When Ni substituting for Co (next to 4 Co and 8 Fe) in Fe4Co3Pd [I4/mmm] (1 in 12) is calculated with GGA-PBEsol, the density of states N(E) averaged over approximately E_F ± 0.4 eV is 0.883 states/eV per atom, the electron spin polarization in an energy window around E_F is -56.26 %, the total spin moment m_s of the cell is 63.92 μB and the maximum local spin moment is 2.774 μB.

We ran GGA-PBEsol on a neutral Si-on-Ni antisite (4-fold site) in La2Ni3ZnSi4 [P-4m2] (30-atom cell) and found that its density of states N(E) averaged over approximately E_F ± 0.4 eV is 0.349 states/eV per atom.

When rhodium substituting for palladium in β-PdCu (1 out of 16) is calculated with r²SCAN (remark: doubtful: the average over energy may be far from the value at the Fermi level itself, and can even change the other way), the density of states N(E) averaged over approximately E_F ± 0.4 eV is 1.057 states/eV per atom.

We ran HSE on a neutral Ta vacancy (next to 12 Co, 3 Ta and 1 W) in Ta3WCo8 [P3m1] (36-atom cell) and found that its density of states N(E) averaged over approximately E_F ± 0.4 eV is 0.504 states/eV per atom, its electron spin polarization in an energy window around E_F is -5.82 %, its total spin moment m_s of the cell is 48.54 μB and its maximum local spin moment is 2.086 μB.

When iridium substituting for vanadium in a sheet of PdV₂Te₆ (1 out of 6) is calculated with r²SCAN, the density of states N(E) averaged over approximately E_F ± 0.4 eV is 0.390 states/eV per atom, the electron spin polarization in an energy window around E_F is 31.08 %, the total spin moment m_s of the cell is 6.889 μB and the maximum local spin moment is 1.924 μB.

When gold substituting for platinum in Pt₂CuAl₂ [P4/mbm, tetragonal] (1 out of 12) is calculated with SOGGA, the density of states N(E) averaged over approximately E_F ± 0.4 eV is 0.260 states/eV per atom.

We ran rev-vdW-DF2 on Hf₃TaSe₈ [P2/m, monoclinic] and found that its density of states N(E) averaged over approximately E_F ± 0.4 eV is 0.281 states/eV per atom.

We ran r²SCAN on Hf substituting for Ti in 1T-TiSe2 [P-3m1] (25% Hf) and found that its density of states N(E) averaged over approximately E_F ± 0.4 eV is 0.242 states/eV per atom.

When chromium substituting for molybdenum in Ta₃W₃Mo [R3m, rhombohedral] (1 out of 4) is calculated with HSE, the density of states N(E) averaged over approximately E_F ± 0.4 eV is 0.536 states/eV per atom.

When Ag substituting for Pt in Y2Pt2Sn [P4/mbm] (1 in 12) is calculated with r²SCAN, the density of states N(E) averaged over approximately E_F ± 0.4 eV is 0.466 states/eV per atom.

When selenium substituting for tellurium (4-fold site) in Zr₄BTe₄ [C2/m, monoclinic] (1 out of 12) is calculated with DFT-LDA, the density of states N(E) averaged over approximately E_F ± 0.4 eV is 0.372 states/eV per atom.

When indium substituting for gallium in YCoGa [P31m, trigonal] (1 out of 9) is calculated with r2SCAN+SOC (remark: doubtful: the cells may differ in a second way, such as a distortion that only some of them made, so their differences needn't come from the stated change), the density of states N(E) averaged over approximately E_F ± 0.4 eV is 0.792 states/eV per atom.

When Sc₈SnGe₃Se₄ [R3̄m, rhombohedral] is calculated with DFT-LDA, the density of states N(E) averaged over approximately E_F ± 0.4 eV is 0.317 states/eV per atom.

When Mg₄RhPd₂Au [R3̄m, rhombohedral] is calculated with HSE, the density of states N(E) averaged over approximately E_F ± 0.4 eV is 0.311 states/eV per atom.

We ran r²SCAN on tin substituting for aluminum (site 3 of 3) in BaSc₄Al₅ [P4/mmm, tetragonal] (1 out of 20) and found that its density of states N(E) averaged over approximately E_F ± 0.4 eV is 0.590 states/eV per atom.

We ran r2SCAN+D3(BJ)-ATM on Mo₄Ge₃Si₅ [P4mm, tetragonal] and found that its density of states N(E) averaged over approximately E_F ± 0.4 eV is 0.126 states/eV per atom.

When Ti3TaC3 [Cmcm] is calculated with MS0, the density of states N(E) averaged over approximately E_F ± 0.4 eV is 0.342 states/eV per atom.

When Hf₄SiN₂ [Cmcm, orthorhombic] is calculated with r²SCAN, the density of states N(E) averaged over approximately E_F ± 0.4 eV is 0.347 states/eV per atom.

When selenium substituting for bromine in PdBr₂ [P4₂/mnm, tetragonal] (dopant: Se, 6.25%) is calculated with TM, the density of states N(E) averaged over approximately E_F ± 0.4 eV is 0.527 states/eV per atom.

When As substituting for P in CrPd5P [P4/mmm] (1 in 4) is calculated with TASK, the density of states N(E) averaged over approximately E_F ± 0.4 eV is 0.571 states/eV per atom, the electron spin polarization in an energy window around E_F is 62.08 %, the total spin moment m_s of the cell is 15.28 μB and the maximum local spin moment is 3.830 μB.

When Se substituting for As in Cu3AsS4 [I-42m] (1 in 4) is calculated with HSE, the density of states N(E) averaged over approximately E_F ± 0.4 eV is 0.133 states/eV per atom.

When tungsten substituting for titanium (next to 8 Ti and 4 Zn) in Ti₄AuZn [P4/mmm, tetragonal] (1 out of 16) is calculated with rVV10, the density of states N(E) averaged over approximately E_F ± 0.4 eV is 0.884 states/eV per atom.

We ran GGA-PBEsol on lead substituting for arsenic in La₄SnAsS₂ [P2/m, monoclinic] (1 out of 4) and found that its density of states N(E) averaged over approximately E_F ± 0.4 eV is 0.446 states/eV per atom.

When Ni3Cu3Sn2 [Pmmm] is calculated with GGA-PBEsol, the density of states N(E) averaged over approximately E_F ± 0.4 eV is 0.522 states/eV per atom.